First-principles data

We ran r²SCAN molecular dynamics on the recoil ejection of CuO from the surface of initially clean Cu(111) with 9.1 O atoms added per nm² (outward-normal kick to the whole CuO group incl. shared ligands, 6 Cu-Cu, 1 Cu-O and 2 O-Cu bonds to the surface, Cu 0.75 Å below the highest atom, 0.66 nm² cell, 0 K, single trajectory at 11.09 eV recoil) (remark: may be off, as the trajectory didn't conserve energy well) and found that its force pulling the CuO back (at 106.34 fs) is 0.57 eV/Å and its force pulling the CuO back (at 128.87 fs) is 0.14 eV/Å.